Compound	Case	Functional	Result
gaseous ZnCl(NMe2)⁺	doublet, cation of: chloro(dimethylamido)zinc	ωB97X-D3(BJ)	Zn-Cl internuclear distance 2.047 angstrom; Zn-N internuclear distance 1.915 angstrom; Cl-Zn-N bond angle 180 deg
gaseous ZnCl(NSi2H6)⁻	doublet, anion of: chloro(disilylamido)zinc	ωB97X-D3(BJ)	Zn-Cl internuclear distance 2.283 angstrom; Zn-N internuclear distance 1.967 angstrom; Cl-Zn-N bond angle 110 deg
gaseous ZnCl(OPh)⁺	doublet, cation of: chloro(phenoxo)zinc	ωB97X-D3(BJ)	Zn-Cl internuclear distance 2.050 angstrom; Zn-O internuclear distance 1.843 angstrom; Cl-Zn-O bond angle 180 deg
product complex for the gas-phase ligand-exchange reaction WO2Cl2 + Zn(C2H5)2 → WO2(C2H5)Cl + Zn(C2H5)Cl	multiplicity = 1	ωB97X-D3(BJ)	Zn-Cl bond distance (bond that forms during the reaction) 2.29 angstrom; Mayer bond order (MBO) of the Zn–Cl bond created during the reaction 0.62
initial complex formed between ZnCl2 and SiCl2 in the gas phase en route to the insertion product Zn(SiCl3)Cl	multiplicity = 1	ωB97X-D3(BJ)	Zn–Cl distance (bond broken in the reaction) 2.42 angstrom; Mayer bond order of the Zn–Cl bond broken in the reaction 0.44; Zn-Si bond distance (bond that forms during the reaction) 2.91 angstrom; Mayer bond order (MBO) of the Zn–Si bond created during the reaction 0.04; Si-Cl bond distance (bond that forms during the reaction) 2.25 angstrom; Mayer bond order (MBO) of the Si–Cl bond created during the reaction 0.82
transition state for gas-phase ligand exchange between PtCl2(CO)2 and Zn(C2H5)2 to give Pt(C2H5)Cl(CO)2 and Zn(C2H5)Cl	S = 0 pathway	ωB97X-D3(BJ)	Zn-Cl distance (forming bond) 2.52 angstrom; Zn–Cl Mayer bond order (forming bond) 0.31
the product complex of the gas-phase ligand exchange ZnCl2 + Zn(C2H5)2 → Zn(C2H5)Cl + Zn(C2H5)Cl	singlet	ωB97X-D3(BJ)	Zn–Cl distance (bond broken in the reaction) 2.34 angstrom; Mayer bond order of the Zn–Cl bond broken in the reaction 0.52; Zn–C distance (bond broken in the reaction) 5.16 angstrom; Mayer bond order of the Zn–C bond broken in the reaction 0.00; Zn-C bond distance (bond that forms during the reaction) 1.96 angstrom; Mayer bond order (MBO) of the Zn–C bond created during the reaction 1.06
gaseous ZnCl(NMe2)	-	PBE0-D3(BJ)	Zn-L bond length (L bound through Cl) 2.073 angstrom; Zn-L bond length (L bound through N) 1.789 angstrom; partial charge on the central Zn from IAO population analysis 1.34 e; Bader partial charge on the Zn centre 1.08 e
gaseous ZnCl(OH)⁻	doublet, anion of: chloro(hydroxo)zinc	ωB97X-D3(BJ)	Zn-Cl internuclear distance 2.319 angstrom; Zn-O internuclear distance 1.895 angstrom; Cl-Zn-O bond angle 113 deg
gaseous ZnCl(Me-amd)	Me-amd: N,N'-dimethylacetamidinato	PBE0-D3(BJ)	Zn-L bond length (L bound through Cl) 2.107 angstrom; r_min(Zn–N), centre to ligand 1.993 angstrom; d_max(Zn-N), center to ligand 1.998 angstrom; partial charge on the central Zn from IAO population analysis 1.37 e; Bader partial charge on the Zn centre 1.16 e
pre-reaction complex of the gas-phase ligand exchange IrCl3 + Zn(C2H5)2 → Ir(C2H5)Cl2 + Zn(C2H5)Cl	total spin 1	ωB97X-D3(BJ)	Zn-Cl bond distance (bond that forms during the reaction) 2.37 angstrom; Mayer bond order (MBO) of the Zn–Cl bond created during the reaction 0.49
abstraction saddle point of the gas-phase reaction ZnCl2 + SiCl3 → ZnCl + SiCl4	doublet-state reaction	ωB97X-D3(BJ)	length of the breaking Zn–Cl bond 2.39 angstrom; order of the breaking zinc-chlorine bond from Mayer analysis 0.51; Si-Cl distance (forming bond) 2.29 angstrom; Si–Cl Mayer bond order (forming bond) 0.71
gaseous ZnCl2(NCMe)	name: (acetonitrile)dichlorozinc	ωB97X-D3(BJ)	Zn–Cl interatomic distance (central atom to ligand) 2.138 angstrom; Zn-N internuclear distance 2.119 angstrom; Cl–Zn–Cl interatomic angle 148 deg; Cl-Zn-N bond angle 106 deg
pre-reaction complex of the gas-phase ligand exchange AlCl3 + Zn(C2H5)2 → Al(C2H5)Cl2 + Zn(C2H5)Cl	multiplicity = 1	ωB97X-D3(BJ)	Zn-Cl bond distance (bond that forms during the reaction) 2.92 angstrom; Mayer bond order (MBO) of the Zn–Cl bond created during the reaction 0.12
gas-phase silylation reaction ZnCl2 + Si2H6 → Zn(SiH3)Cl + SiH3Cl	-	ωB97X-D3(BJ)	r(Zn–Cl) of the reacting bond in the first reactant 2.08 angstrom; Mayer's bond order for the reacting zinc-chlorine bond in the first-listed reactant 1.10; first reactant's Hirshfeld charge on zinc 0.56 e; Si-Si bond length (reacting bond, second reactant) 2.33 angstrom; Mayer bond order (MBO) of the second reactant's reacting Si–Si bond 0.95; second reactant's Hirshfeld charge on the reaction-site silicon atom 0.2 e
the product complex of the gas-phase ligand exchange TiCl4 + Zn(C2H5)2 → Ti(C2H5)Cl3 + Zn(C2H5)Cl	singlet	ωB97X-D3(BJ)	Zn-Cl bond distance (bond that forms during the reaction) 2.30 angstrom; Mayer bond order (MBO) of the Zn–Cl bond created during the reaction 0.54
gaseous ZnCl(OAc)	-	PBE0-D3(BJ)	Zn-L bond length (L bound through Cl) 2.083 angstrom; r_min(Zn–O), centre to ligand 2.000 angstrom; d_max(Zn-O), center to ligand 2.003 angstrom; partial charge on the central Zn from IAO population analysis 1.41 e; Bader partial charge on the Zn centre 1.23 e
product complex for the gas-phase ligand-exchange reaction ZnCl2 + AlI3 → ZnClI + AlClI2	multiplicity = 1	ωB97X-D3(BJ)	Zn–Cl distance (bond broken in the reaction) 2.49 angstrom; Mayer bond order of the Zn–Cl bond broken in the reaction 0.42; Al–I distance (bond broken in the reaction) 5.15 angstrom; Mayer bond order of the Al–I bond broken in the reaction 0.00; Zn-I bond distance (bond that forms during the reaction) 2.42 angstrom; Mayer bond order (MBO) of the Zn–I bond created during the reaction 1.17
entrance-channel complex of the gas-phase ZnCl2 + SiH3 → ZnCl + SiH3Cl abstraction	calculated as a doublet	ωB97X-D3(BJ)	Zn–Cl distance (bond broken in the reaction) 2.13 angstrom; Mayer bond order of the Zn–Cl bond broken in the reaction 1.02; Si-Cl bond distance (bond that forms during the reaction) 3.47 angstrom; Mayer bond order (MBO) of the Si–Cl bond created during the reaction 0.05
gas-phase silylation reaction ZnCl2 + SiH4 → Zn(SiH3)Cl + HCl	-	ωB97X-D3(BJ)	r(Zn–Cl) of the reacting bond in the first reactant 2.08 angstrom; Mayer's bond order for the reacting zinc-chlorine bond in the first-listed reactant 1.10; first reactant's Hirshfeld charge on zinc 0.56 e; bond distance d(H–Si) (reactant 2, reacting bond) 1.48 angstrom; second-reactant Mayer bond order for the H–Si bond that undergoes reaction 0.96
reactant adduct of the vapor-phase abstraction step ZnCl2 + H → ZnCl + HCl	calculated as a doublet	ωB97X-D3(BJ)	Zn–Cl distance (bond broken in the reaction) 2.10 angstrom; Mayer bond order of the Zn–Cl bond broken in the reaction 1.08; H-Cl bond distance (bond that forms during the reaction) 3.05 angstrom; Mayer bond order (MBO) of the H–Cl bond created during the reaction 0.02
gaseous ZnCl2(thf)⁻	doublet, anion of: dichloro(tetrahydrofuran)zinc	ωB97X-D3(BJ)	Zn–Cl interatomic distance (central atom to ligand) 2.312 angstrom; Zn-O internuclear distance 2.498 angstrom; Cl–Zn–Cl interatomic angle 112 deg; smallest angle between Zn–Cl and Zn–O bonds at the same Zn atom 93 deg; max. bond angle Cl-Zn-O 94 deg
gas-phase ligand exchange ZnCl2 + SiH3N(CH3)2 → Zn(N(CH3)2)Cl + SiH3Cl	-	ωB97X-D3(BJ)	r(Zn–Cl) of the reacting bond in the first reactant 2.08 angstrom; Mayer's bond order for the reacting zinc-chlorine bond in the first-listed reactant 1.10; first reactant's Hirshfeld charge on zinc 0.56 e; bond distance d(Si–N) (reactant 2, reacting bond) 1.72 angstrom; second-reactant Mayer bond order for the Si–N bond that undergoes reaction 1.11; Hirshfeld charge of the silicon atom in the second reactant 0.34 e
gaseous ZnCl(NH2)⁻	doublet, anion of: amidochlorozinc	ωB97X-D3(BJ)	Zn-Cl internuclear distance 2.306 angstrom; Zn-N internuclear distance 1.928 angstrom; Cl-Zn-N bond angle 116 deg